Relaxed structures from a DFT study of these cases:
- C on O's site with added F near the interface of amorphous Al2O3 on amorphous InGaZnO4
- C on O's site near the interface of amorphous Al2O3 on amorphous InGaZnO4

They can include metastable forms and reference structures, such as a clean host or a free molecule. Learned potentials proposed many of the starting structures, and made any amorphous part.

A periodic cell (Al52CGa20In20O157Zn20, charge +6), relaxed in r2SCAN:
270
Lattice="11 0 0 0 11 0 0 0 25.6374" pbc="T T T"
O 7.524 9.443 0.247
O 0.242 9.868 0.234
Ga 8.262 3.719 0.285
In 2.553 3.88 0.471
Zn 6.901 0.224 0.661
Zn 3.514 0.494 0.668
O 5.633 7.16 0.698
In 10.879 6.087 1.046
In 9.37 9.043 1.038
Ga 5.641 5.262 1.087
O 8.936 5.267 1.145
In 3.517 7.447 1.129
O 5.787 3.196 1.177
O 1.338 7.642 1.219
O 3.781 5.311 1.417
O 9.05 2.617 1.582
Zn 10.941 2.826 1.584
O 0.388 0.916 1.728
O 3.03 2.121 1.735
O 3.277 9.832 1.7
Zn 1.408 9.603 1.813
O 0.956 4.398 2.09
O 5.767 0.229 2.388
O 8.735 10.552 2.448
Ga 5.654 2.066 2.546
O 9.664 7.465 2.536
O 6.366 5.54 2.891
Zn 8.394 5.858 2.938
Ga 10.303 0.275 3.039
O 4.193 7.664 3.169
Zn 8.713 2.866 3.422
Ga 2.776 1.956 3.526
O 0.326 9.657 3.466
In 4.214 9.865 3.552
Ga 1.623 4.798 3.712
O 7.037 2.095 3.814
O 4.516 2.67 3.92
Zn 4.995 4.641 3.964
Ga 10.718 7.884 3.975
O 0.991 6.493 4.119
In 7.323 10.857 4.072
In 5.957 7.304 4.313
O 10.038 1.48 4.406
O 9.371 4.416 4.386
Zn 2.837 7.108 4.424
O 2.874 0.388 4.486
O 1.602 3.059 4.531
O 5.948 9.364 4.564
O 3.228 5.147 4.657
O 7.905 6.886 4.912
Zn 1.446 10.034 4.99
O 2.943 8.848 5.239
Ga 5.786 2.362 5.44
Zn 10.733 3.317 5.389
O 8.746 10.026 5.445
O 6.142 4.201 5.574
O 10.718 8.137 5.791
O 6.647 0.823 5.914
In 8.134 5.028 5.936
O 5.059 6.812 6.241
In 9.754 0.578 6.357
In 2.782 3.803 6.363
O 4.22 2.145 6.536
In 8.666 8.234 6.527
Zn 2.915 0.646 6.688
O 0.833 4.574 6.696
Zn 0.351 6.466 6.665
O 0.828 10.817 6.665
O 9.87 2.591 7.035
In 3.845 8.236 7.03
O 9.391 6.325 7.256
Zn 5.632 5.308 7.444
O 1.765 7.753 7.648
In 6.412 10.709 7.599
O 4.211 10.198 7.691
Ga 0.825 9.394 7.835
O 7.432 4.445 7.856
O 7.024 8.706 7.854
O 2.196 2.118 8.022
O 4.019 4.316 7.957
O 8.481 0.425 8.082
Ga 4.268 2.409 8.54
In 8.108 2.55 8.477
In 0.413 3.335 8.522
O 6.068 1.681 8.594
O 10.126 9.167 8.594
Zn 8.735 5.514 8.884
O 5.433 6.018 9.356
O 1.837 9.948 9.351
O 9.594 3.932 9.572
O 1.807 4.641 9.572
Zn 1.957 7.783 9.622
In 6.326 7.858 9.67
O 3.875 8.118 9.728
Ga 3.83 10.041 9.658
Zn 1.707 0.944 9.751
O 10.882 1.574 9.807
Ga 3.816 4.992 9.763
In 9.522 0.042 9.875
O 3.806 0.889 9.85
O 8.396 7.03 10.132
Ga 9.922 8.111 10.106
O 5.826 9.957 10.227
O 4.415 3.313 10.299
Zn 6.279 0.952 10.404
O 8.116 1.54 10.527
O 0.414 7.17 10.537
In 1.046 5.346 11.325
O 9.673 9.517 11.311
O 3.226 5.92 11.381
Ga 3.806 2.038 11.455
In 9.444 2.846 11.473
O 2.038 1.761 11.597
Ga 3.99 7.633 11.686
Zn 8.449 6.101 11.833
O 3.499 9.536 11.862
O 5.86 7.773 12.059
O 5.324 1.122 12.159
O 10.783 4.146 12.33
O 8.048 4.37 12.257
Zn 5.425 9.946 12.251
O 10.162 1.264 12.802
Ga 1.005 1.4 13.026
O 3.839 3.521 13.143
O 8.536 7.652 13.063
Ga 9.84 9.069 13.111
Ga 2.321 9.276 13.32
Zn 3.157 5.487 13.416
O 3.277 7.491 13.437
O 0.567 8.376 13.436
Ga 6.8 7.479 13.65
Ga 6.285 1.2 13.735
O 1.121 5.663 13.745
C 4.852 3.38 13.873
O 5.796 4.227 13.898
O 1.58 10.896 13.884
O 7.711 2.236 13.981
Al 7.829 4.058 13.968
O 6.458 10.383 13.975
Al 0.115 4.189 14.13
O 1.065 2.719 14.267
O 9.414 9.983 14.643
O 4.948 2.297 14.672
O 7.428 5.806 14.733
Al 0.646 7.128 14.711
In 9.444 1.174 14.807
O 9.438 3.964 14.781
O 3.203 9.38 15.033
O 5.644 7.591 15.109
O 3.981 5.798 15.283
Al 3.659 7.666 15.299
Al 5.727 5.684 15.646
O 10.116 7.356 15.638
Al 7.067 10.044 15.632
Al 2.057 10.584 15.642
O 1.969 7.034 15.835
O 2.962 3.617 15.91
Al 1.379 2.658 16.072
O 0.591 4.442 16.054
Al 8.508 6.618 16.067
O 7.993 0.369 16.234
Al 2.33 5.252 16.158
O 7.934 8.468 16.18
Al 9.893 9.105 16.225
O 2.307 1.175 16.256
O 0.561 9.784 16.277
O 10.571 2.021 16.385
Al 4.45 2.952 16.449
O 5.743 4.155 16.614
Al 9.794 3.684 16.661
O 5.669 9.742 16.691
Al 6.239 8.062 17.042
O 8.875 5.213 17.077
O 6.713 6.35 17.138
O 8.031 2.88 17.212
O 4.133 7.789 17.293
Al 7.247 4.416 17.585
O 2.787 10.277 17.569
Al 7.877 1.227 17.782
O 4.364 1.967 17.84
Al 4.295 9.521 17.798
O 2.527 5.364 17.895
O 1.527 2.693 18.049
Al 1.056 9.69 17.997
Al 2.639 1.167 18.125
O 10.125 9.168 18.276
Al 2.808 7.027 18.363
O 10.279 3.582 18.472
O 1.405 8.073 18.535
O 6.486 0.531 18.617
O 9.337 0.885 18.724
Al 10.884 1.88 18.694
Al 1.175 4.405 18.68
O 6.69 8.417 18.73
O 0.905 0.281 18.773
O 0.103 5.817 18.791
Al 9.464 5.112 19.205
Al 10.739 7.494 19.216
O 7.455 4.875 19.283
Al 7.252 6.812 19.326
O 8.979 6.926 19.282
Al 5.162 1.562 19.446
O 4.556 9.441 19.59
Al 9.472 10.334 19.567
O 3.383 0.984 19.817
Al 6.375 9.989 19.804
O 3.474 6.809 19.969
O 0.453 1.947 20.438
O 6.018 2.858 20.416
O 1.854 4.309 20.361
O 5.94 6.419 20.44
O 8.011 10.155 20.455
Al 0.971 0.22 20.7
Al 4.832 7.816 20.787
O 2.114 9.826 20.82
O 5.586 0.414 20.862
Al 6.108 4.647 20.854
O 9.759 4.778 20.912
O 0.147 7.52 20.936
Al 3.78 10.583 20.918
O 10.47 10.323 20.981
Al 2.943 5.532 21.089
O 6.187 8.846 21.433
Al 1.28 3.039 21.484
O 4.351 4.584 21.645
Al 6.599 1.703 21.822
Al 0.043 5.84 21.812
Al 1.682 8.22 21.765
O 3.597 8.251 22.046
Al 7.596 9.655 22.118
O 8.272 2.357 22.24
O 1.803 6.316 22.177
O 7.188 4.86 22.319
Al 8.894 4.219 22.387
O 0.962 0.475 22.507
O 2.651 2.471 22.507
O 0.355 3.981 22.615
O 3.868 10.978 22.732
Al 10.593 10.231 22.824
Al 4.109 3.374 22.925
O 6.981 0.121 23.004
O 9.053 9.082 22.956
O 5.595 2.429 23.119
O 9.752 5.969 23.063
Al 2.438 0.847 23.295
O 0.762 8.869 23.259
O 4.998 6.427 23.646
Al 6.559 5.748 23.732
Al 9.227 7.472 23.75
Al 4.099 7.889 23.679
Al 5.333 10.818 23.738
Al 8.68 1.704 23.859
O 9.983 0.513 24.171
O 9.299 3.539 24.226
O 7.547 7.16 24.224
Al 0.088 3.888 24.316
O 5.316 9.117 24.265
O 4.031 3.451 24.697
O 2.788 8.026 24.831
O 2.128 0.482 24.953
Al 5.692 2.629 25.014
Al 1.012 8.377 24.996
O 6.661 4.595 25.124
O 5.171 0.796 25.239
O 7.474 1.942 25.174
O 0.985 5.117 25.175
O 10.242 7.641 25.212
Al 6.493 8.195 25.224
O 0.602 2.54 25.333
Al 0.417 0.697 25.471

A periodic cell (Al52CGa20In20O157Zn20, charge +6), relaxed in r2SCAN:
270
Lattice="11 0 0 0 11 0 0 0 25.6374" pbc="T T T"
Ga 8.295 3.727 0.268
O 7.534 9.473 0.308
O 0.26 9.931 0.271
O 5.539 7.135 0.397
In 2.611 3.934 0.474
Zn 6.947 0.274 0.718
Zn 3.579 0.474 0.666
Ga 5.71 5.31 0.999
O 5.931 3.29 1.135
O 8.944 5.305 1.065
In 10.924 6.142 1.125
In 9.396 9.097 1.053
In 3.534 7.483 1.151
O 1.375 7.718 1.173
O 3.866 5.329 1.457
O 9.133 2.644 1.563
Zn 0.015 2.938 1.634
O 3.227 2.172 1.679
O 3.284 9.851 1.721
O 0.487 1.012 1.768
Zn 1.414 9.642 1.858
O 0.927 4.529 2.197
O 5.739 0.305 2.394
O 8.722 10.665 2.428
Ga 5.553 2.152 2.467
O 9.601 7.541 2.552
O 6.408 5.702 2.797
Zn 8.412 5.859 2.87
Ga 10.299 0.398 2.996
O 4.323 7.754 3.138
Ga 2.772 2.071 3.447
Zn 8.681 2.957 3.37
O 0.278 9.775 3.473
In 4.248 9.959 3.562
O 6.991 2.212 3.704
Zn 4.886 4.834 3.751
O 1.038 6.817 3.803
O 4.502 2.838 3.862
Ga 1.354 4.977 3.944
Ga 10.658 8.022 3.992
In 7.33 0.012 4.076
O 9.349 4.512 4.286
Zn 2.863 7.224 4.323
In 6.048 7.426 4.335
O 2.894 0.503 4.431
O 9.971 1.528 4.412
O 1.581 3.077 4.384
O 3.184 5.292 4.598
O 5.966 9.512 4.636
Zn 1.482 10.155 4.939
O 7.952 7.026 5.027
O 2.953 8.939 5.183
Ga 5.806 2.584 5.316
Zn 10.786 3.22 5.364
O 6.146 4.418 5.441
O 8.633 10.101 5.537
O 10.684 8.248 5.823
O 6.751 1.116 5.893
O 0.79 4.932 5.9
In 8.227 5.115 5.909
O 5.131 6.976 6.23
In 2.712 4.004 6.257
In 9.77 0.598 6.368
Zn 2.795 0.928 6.536
O 4.224 2.391 6.457
Zn 0.289 6.578 6.68
In 8.664 8.318 6.654
O 0.795 10.807 6.654
O 9.806 2.643 7.001
In 3.881 8.395 6.98
O 1.678 2.466 7.223
Zn 5.651 5.38 7.228
O 9.397 6.374 7.371
O 4.216 10.522 7.366
In 6.419 10.869 7.451
O 1.785 7.704 7.59
Ga 0.772 9.288 7.702
O 7.422 4.462 7.753
O 3.95 4.505 7.98
O 7.065 8.944 8.019
O 8.459 0.478 8.091
Ga 4.398 2.581 8.329
In 8.075 2.578 8.4
O 6.072 1.796 8.53
O 10.101 9.099 8.536
In 0.284 2.954 8.644
Zn 8.626 5.48 8.954
O 4.182 8.435 9.161
O 1.92 9.809 9.227
Ga 3.811 10.406 9.216
O 3.255 1.319 9.281
O 5.826 5.998 9.331
O 9.516 3.807 9.568
Zn 2.247 7.752 9.564
Ga 4.306 5.113 9.737
In 6.273 7.962 9.656
O 10.789 1.27 9.813
In 9.213 10.945 9.944
Ga 9.998 7.964 10.009
O 1.747 3.797 10.072
Zn 1.381 0.349 10.155
O 4.604 3.323 10.226
O 8.401 7.007 10.203
O 0.524 6.999 10.274
O 5.349 10.689 10.28
Zn 6.005 1.549 10.522
O 7.947 1.552 10.603
Ga 2.954 2.573 10.803
O 3.176 6.204 10.783
O 9.787 9.398 11.23
In 1.05 5.314 11.342
In 9.278 2.837 11.567
O 2.156 1.192 11.705
O 3.206 9.209 11.846
Ga 3.996 7.484 11.887
O 5.796 7.975 11.877
Zn 8.075 6.236 12.004
Zn 4.949 10.109 12.027
O 10.78 4.01 12.275
O 7.961 4.414 12.323
O 5.21 1.908 12.582
O 3.668 3.534 12.635
O 10.129 1.211 12.79
C 4.846 3.119 12.989
Ga 9.819 8.94 13.023
Ga 0.956 1.245 13.086
O 8.275 7.812 13.13
O 0.576 8.157 13.258
Ga 2.147 9.222 13.349
O 3.475 7.05 13.533
O 6.204 10.296 13.478
O 1.252 5.455 13.574
O 5.573 3.821 13.723
Ga 6.605 8.431 13.675
Zn 3.329 5.113 13.778
Ga 6.279 1.092 13.986
O 7.751 2.142 13.961
Al 7.839 3.969 14.033
O 1.391 10.742 14.031
Al 0.167 4.043 14.052
O 1.177 2.619 14.219
Al 0.758 6.894 14.529
O 9.527 9.911 14.517
O 9.518 3.94 14.738
In 9.393 1.025 14.822
O 7.382 5.497 14.914
O 3.068 9.164 14.991
O 5.766 7.687 15.189
O 10.197 7.136 15.287
Al 3.662 7.513 15.427
O 5.342 1.392 15.547
O 4.11 5.715 15.531
O 3.07 3.48 15.828
Al 5.826 5.698 15.847
O 1.964 6.793 15.75
Al 1.984 10.383 15.786
Al 8.657 6.427 15.891
Al 9.887 8.88 15.932
O 0.678 4.31 16.027
Al 1.433 2.524 16.052
O 7.877 0.299 16.258
O 2.272 1.009 16.303
O 10.592 1.927 16.317
Al 2.403 5.102 16.281
O 8.27 8.173 16.305
O 0.462 9.566 16.411
Al 4.562 2.795 16.461
Al 9.901 3.648 16.623
Al 6.136 0.302 16.698
O 5.822 4.048 16.666
Al 6.595 8.239 16.925
O 5.498 9.716 16.853
O 8.216 2.87 17.056
O 8.97 5.189 17.093
O 6.661 6.38 17.314
O 3.945 7.628 17.346
Al 7.357 4.326 17.546
O 2.719 10.101 17.607
Al 8.149 1.294 17.748
O 4.242 1.932 17.95
Al 4.176 9.249 17.945
O 2.537 5.222 18.004
O 1.542 2.607 18.061
Al 2.613 1.034 18.192
Al 0.981 9.527 18.167
O 6.513 0.893 18.322
O 10.322 3.505 18.484
Al 2.83 6.866 18.553
O 1.433 7.903 18.662
O 6.783 8.468 18.699
O 10.252 9.075 18.685
O 0.928 0.224 18.826
O 9.411 0.832 18.816
Al 10.954 1.823 18.756
Al 1.169 4.3 18.77
O 0.122 5.722 18.941
Al 7.229 6.755 19.131
O 7.527 4.669 19.264
Al 9.467 5.023 19.28
O 8.953 6.798 19.355
Al 10.703 7.407 19.353
Al 5.115 1.496 19.501
O 4.557 9.354 19.654
Al 9.479 10.279 19.704
O 3.384 0.783 19.913
Al 6.329 9.683 19.993
O 3.55 6.693 20.155
O 1.893 4.213 20.432
O 6.038 6.31 20.357
O 0.479 1.924 20.492
O 5.995 2.788 20.456
O 7.988 10.05 20.492
O 5.797 0.33 20.736
Al 0.954 0.193 20.754
Al 6.207 4.561 20.77
O 1.936 9.693 20.787
O 9.798 4.676 20.991
Al 3.647 10.255 20.98
O 0.077 7.435 21.084
Al 2.954 5.41 21.189
O 10.39 10.453 21.152
Al 4.962 7.436 21.253
Al 1.311 2.974 21.565
O 6.253 8.705 21.556
O 4.416 4.521 21.689
Al 6.677 1.626 21.767
Al 1.622 8.155 21.81
Al 0.067 5.758 21.891
O 3.58 8.461 22.037
O 8.299 2.345 22.247
O 1.848 6.297 22.238
Al 7.67 9.606 22.184
O 7.201 4.832 22.291
Al 8.881 4.183 22.431
O 2.704 2.432 22.549
O 1.047 0.446 22.551
O 0.475 3.994 22.688
O 3.935 10.969 22.704
Al 4.185 3.282 22.907
Al 10.631 10.253 22.922
O 7.078 0.107 23.012
O 5.617 2.256 23.119
O 5.097 6.715 23.059
O 9.109 9.077 23.056
O 9.773 5.906 23.153
Al 2.518 0.82 23.315
O 0.788 8.87 23.318
Al 6.547 5.833 23.603
Al 4.123 8.097 23.673
Al 5.407 10.963 23.72
Al 9.275 7.446 23.792
Al 8.719 1.696 23.861
O 10.044 0.553 24.218
O 9.349 3.514 24.228
O 7.545 7.21 24.173
O 5.366 9.243 24.273
Al 0.124 3.944 24.369
O 4.114 3.516 24.668
O 2.843 8.047 24.831
O 2.182 0.492 24.977
Al 5.754 2.676 24.999
O 6.635 4.664 24.988
Al 1.046 8.403 25.041
O 7.519 1.978 25.172
O 1.033 5.166 25.235
Al 6.541 8.281 25.183
O 5.228 0.85 25.278
O 10.262 7.665 25.262
O 0.687 2.601 25.376
Al 0.483 0.762 25.511

A periodic cell (Al52CGa20In20O157Zn20, charge +5, net moment 1 μB), relaxed in r2SCAN:
270
Lattice="11 0 0 0 11 0 0 0 25.6374" pbc="T T T"
Ga 8.268 3.74 0.273
O 7.526 9.466 0.291
O 0.256 9.913 0.252
O 5.532 7.122 0.41
In 2.582 3.89 0.486
Zn 6.947 0.269 0.716
Zn 3.581 0.457 0.668
Ga 5.663 5.285 1.024
In 9.389 9.083 1.039
O 5.892 3.265 1.143
O 8.923 5.296 1.111
In 3.511 7.46 1.135
In 10.916 6.115 1.178
O 1.354 7.702 1.176
O 3.814 5.324 1.396
O 9.097 2.631 1.547
Zn 10.978 2.896 1.634
O 3.199 2.137 1.705
O 3.28 9.823 1.698
O 0.461 0.979 1.761
Zn 1.41 9.635 1.845
O 0.923 4.445 2.237
O 5.728 0.278 2.372
O 8.722 10.65 2.398
Ga 5.543 2.123 2.484
O 9.608 7.525 2.528
O 6.362 5.646 2.813
Zn 8.371 5.882 2.913
Ga 10.296 0.353 3.014
O 4.301 7.718 3.119
Zn 8.644 2.94 3.35
Ga 2.78 2.009 3.481
O 0.286 9.738 3.46
In 4.236 9.906 3.546
O 6.983 2.154 3.716
O 1.02 6.719 3.785
O 4.503 2.77 3.899
Zn 4.94 4.762 3.885
Ga 1.378 4.89 3.983
Ga 10.669 7.97 3.969
In 7.34 10.965 4.067
O 9.32 4.467 4.316
Zn 2.855 7.14 4.289
In 6.011 7.391 4.343
O 2.894 0.42 4.434
O 9.952 1.521 4.393
O 1.593 2.975 4.484
O 3.181 5.208 4.604
O 5.967 9.474 4.594
O 7.947 6.961 4.93
Zn 1.451 10.068 4.978
O 2.928 8.854 5.164
Zn 10.685 3.249 5.304
Ga 5.84 2.498 5.371
O 8.725 10.067 5.434
O 6.175 4.334 5.478
O 10.678 8.165 5.779
O 6.826 1.042 5.92
In 8.179 5.098 5.935
O 0.82 4.835 5.979
O 5.096 6.878 6.201
In 2.732 3.842 6.277
In 9.756 0.594 6.362
Zn 2.936 0.774 6.524
O 4.313 2.246 6.489
In 8.668 8.292 6.572
O 0.774 10.787 6.647
Zn 0.302 6.53 6.71
O 9.921 2.638 7.023
In 3.804 8.258 6.971
O 9.38 6.351 7.335
Zn 5.633 5.358 7.375
O 4.213 10.386 7.383
In 6.41 10.803 7.483
O 2.095 2.288 7.648
O 1.699 7.702 7.622
O 7.419 4.458 7.811
O 7.005 8.81 7.816
Ga 0.771 9.334 7.792
O 3.968 4.423 7.863
O 8.467 0.471 8.074
Ga 4.268 2.491 8.431
In 8.084 2.57 8.441
O 10.056 9.148 8.534
O 6.045 1.739 8.604
In 0.383 3.136 8.602
Zn 8.666 5.494 8.961
O 4.027 8.271 9.132
O 1.875 9.847 9.271
Ga 3.871 10.155 9.26
O 5.467 5.985 9.351
O 1.709 4.515 9.52
O 3.619 0.985 9.638
O 9.529 3.849 9.571
Ga 3.78 5.077 9.636
Zn 2.103 7.751 9.636
In 6.203 7.915 9.559
O 10.912 1.39 9.712
In 9.424 0.003 9.879
Zn 1.61 0.642 9.958
Ga 9.855 8.035 10.024
O 8.268 7.052 10.126
O 5.699 10.108 10.08
O 4.316 3.379 10.209
Zn 6.262 1.044 10.415
O 0.375 7.132 10.374
O 8.098 1.544 10.541
O 3.043 6.276 10.945
In 0.951 5.354 11.241
O 9.697 9.458 11.241
Ga 3.683 2.078 11.312
In 9.295 2.908 11.558
O 2.048 1.463 11.68
O 3.365 9.276 11.815
Ga 4.076 7.496 11.886
Zn 7.861 6.381 11.971
O 5.907 7.729 11.997
Zn 5.109 10.14 11.995
O 5.169 1.202 12.106
O 10.947 3.894 12.226
O 8.103 4.549 12.316
O 10.104 1.268 12.809
O 3.818 3.676 12.906
Ga 9.845 9.019 13.032
Ga 0.933 1.291 13.096
O 8.339 7.856 13.177
C 5.003 3.535 13.284
O 0.605 8.264 13.3
Ga 2.273 9.219 13.341
O 3.373 7.275 13.546
O 6.292 10.274 13.547
O 1.138 5.546 13.577
O 5.806 4.341 13.717
Zn 3.122 5.363 13.725
Ga 6.663 8.448 13.723
Ga 6.117 1.181 13.78
O 7.616 2.245 13.874
Al 0.188 4.056 14.03
Al 7.877 4.08 14.006
O 1.503 10.788 13.97
O 1.192 2.644 14.26
O 9.555 10.005 14.522
Al 0.735 6.993 14.556
O 9.54 3.905 14.713
In 9.3 1.13 14.791
O 7.488 5.592 14.961
O 3.108 9.241 15.056
O 5.774 7.694 15.225
O 10.212 7.238 15.365
O 5.324 1.443 15.467
O 4.101 5.767 15.461
Al 3.661 7.578 15.46
Al 5.843 5.759 15.778
O 1.966 6.828 15.758
Al 1.982 10.446 15.755
O 3.065 3.517 15.874
Al 9.879 8.988 15.945
Al 8.688 6.522 15.963
Al 1.426 2.561 16.076
O 0.678 4.346 16.056
O 7.908 0.357 16.253
O 2.267 1.05 16.323
O 10.575 1.954 16.336
Al 2.41 5.134 16.287
O 8.263 8.265 16.338
O 0.476 9.638 16.41
Al 4.563 2.826 16.454
Al 6.158 0.347 16.606
Al 9.911 3.68 16.625
O 5.82 4.098 16.606
Al 6.582 8.269 16.934
O 5.515 9.766 16.856
O 8.21 2.933 17.046
O 9.008 5.234 17.117
O 6.68 6.393 17.311
O 3.955 7.668 17.362
Al 7.348 4.402 17.509
O 2.725 10.152 17.639
Al 8.145 1.353 17.737
O 4.234 1.983 17.949
Al 4.185 9.302 17.943
O 2.54 5.263 18.014
O 1.536 2.633 18.085
Al 2.615 1.067 18.197
Al 0.99 9.57 18.158
O 6.494 0.956 18.254
O 10.32 3.535 18.494
Al 2.829 6.907 18.56
O 1.43 7.942 18.661
O 6.747 8.471 18.71
O 10.251 9.111 18.671
O 0.912 0.254 18.843
O 9.385 0.872 18.832
Al 10.942 1.851 18.757
Al 1.164 4.331 18.765
O 0.123 5.756 18.948
Al 7.219 6.764 19.135
O 7.511 4.707 19.246
Al 9.463 5.054 19.257
Al 10.699 7.443 19.345
O 8.946 6.832 19.351
Al 5.133 1.522 19.471
O 4.546 9.372 19.664
Al 9.469 10.307 19.695
O 3.4 0.809 19.91
Al 6.318 9.689 19.999
O 3.541 6.712 20.165
O 1.875 4.235 20.436
O 6.03 6.328 20.369
O 0.455 1.941 20.507
O 5.998 2.81 20.45
O 7.988 10.024 20.484
O 5.831 0.357 20.699
Al 0.927 0.213 20.762
Al 6.204 4.577 20.766
O 1.922 9.718 20.794
O 9.781 4.698 20.978
Al 3.628 10.28 20.966
O 0.069 7.46 21.079
Al 2.943 5.425 21.191
O 10.367 10.468 21.159
Al 4.948 7.452 21.258
Al 1.294 2.995 21.565
O 6.231 8.724 21.57
O 4.4 4.529 21.69
Al 6.673 1.643 21.759
Al 1.612 8.17 21.812
Al 0.049 5.776 21.876
O 3.559 8.467 22.044
O 8.297 2.355 22.249
O 1.829 6.306 22.238
Al 7.665 9.609 22.181
O 7.19 4.838 22.296
Al 8.877 4.199 22.426
O 2.685 2.439 22.543
O 1.033 0.447 22.562
O 0.449 4.003 22.694
O 3.932 10.983 22.689
Al 4.171 3.283 22.903
Al 10.616 10.253 22.927
O 7.063 0.108 23.002
O 5.611 2.269 23.109
O 9.754 5.914 23.139
O 5.081 6.715 23.064
O 9.095 9.075 23.062
Al 2.51 0.826 23.313
O 0.771 8.868 23.318
Al 6.527 5.825 23.614
Al 4.101 8.092 23.675
Al 5.399 10.95 23.714
Al 9.256 7.443 23.797
Al 8.709 1.708 23.866
O 10.027 0.554 24.22
O 9.33 3.526 24.237
O 7.527 7.202 24.177
O 5.342 9.235 24.28
Al 0.105 3.94 24.378
O 4.088 3.489 24.667
O 2.816 8.027 24.823
O 2.181 0.495 24.976
Al 5.734 2.663 24.999
O 6.612 4.654 25.002
Al 1.021 8.377 25.039
O 7.499 1.975 25.166
Al 6.521 8.271 25.19
O 5.215 0.84 25.264
O 0.999 5.151 25.27
O 10.247 7.641 25.263
O 0.672 2.587 25.373
Al 0.475 0.745 25.506
